DFT results

* reduced-density amorphous InGaZnO₄ (ρ = 5.24 g cm⁻³), In atom (with a share of the trapped electrons; neighbours O at 2.05, 2.16 and 2.30 Å; nearest metal In at 2.76 Å; 2.13 Å from the defect) at an O vacancy (charge 0; the missing O was bonded to 2 In and 2 Zn; nearest metals In at 2.1 Å, In at 2.1 Å, Zn at 2.5 Å, Zn at 2.6 Å and Ga at 3.7 Å): LAK ΔSCF on r2SCAN geometries (remark: not checked against measurements; a learned potential made the glass; includes a lasting rearrangement of the glass) ΔEB(In 3d) with respect to the pristine-film In average 0.43 eV